DFT results

HSE06-D3(BJ)//r²SCAN+rVV10 run on HfOF₂ (amorphous), reaction Hf(acac)2* + F* + Hacac(g) → Hf(acac)3* + HF(g) at a top Hf atom (originally bonded to 6 F), cell area 1.39 nm² (remark: not checked against measurements; a state may be metastable; crowded by its periodic images; one site of one small amorphous model) finished: reaction energy of the ligand's uptake = -0.16 eV